Computed values

Crystal; Symmetry; Functional; Remark; Highest zone-center phonon [cm-1]
Y2Pt3PdZn2; P3m1; PET-OMAD-S (machine-learned potential); without LO-TO splitting; 195